DFT results

Calculations on an O atom (bonded to 1 In and 3 Zn at 2.04 to 2.12 Å) in amorphous InGaZnO4 of low density (4.75 g/cm³) (defect-free, quenched sample 4) with HSE06 on r²SCAN geometries (remark: such values missed their lab check; a learned potential made the glass) yield an oxygen-17 quadrupolar coupling C_Q of 2.73 MHz.